compound	space group	case	method	γ_surf [J/m²]
Ba2 Mn1 Sb4 Ti1(1 0 0)	I-4m2	film thickness 4.4 Å	PBE	0.58